DFT results

HSE06 on r²SCAN geometries gives an Cu atom dissolved interstitially in amorphous Zr2Al2O7 (mean of per-cell minimum-energy sites) (remark: not checked against measurements; a learned potential made the glass) an ε(+2/+1) − Ev of 2.62 eV.
dielectric-dependent range-separated hybrid r²SCAN predicts that Se-site O in free-standing 1T-SnSe2 single layer (remark: the defect holds the carrier little better than the perfect sheet does; such values missed their lab check) has an ε(+2/0) − Ev of 0.17 eV, an Ec − ε(+2/0) of 2.19 eV and a charge-state transition energy E(+2/0) on the absolute vacuum scale of -6.88 eV.